We ran r2SCAN+rVV10//rev-vdW-DF2 on the reaction Ir(EtCp)(cod)* → Ir(cyclo[C(CHCH3)CHCHCHCH])(cod)* + H* on Ir(211) precovered with 7.7 O per nm² (1.82 nm² cell, cod: 1,5-cyclooctadiene) (remark: the same calculation in rev-vdW-DF2 missed its lab check on clean surfaces' barriers) and found that its ETS − EIS, with the adsorbed reactant as initial state is 1.35 eV.
When MoO2F2(ads) → MoO2F(ads) + F(ads) on Mo(110) at an Al precoverage of 14.3 nm⁻² (1.12 nm² cell) is calculated with rev-vdW-DF2 (remark: this method missed its lab check on clean surfaces' barriers; an adsorbed state may be short-lived; it may split as it lands), the ETS − EIS, with the adsorbed reactant as initial state is 0.02 eV.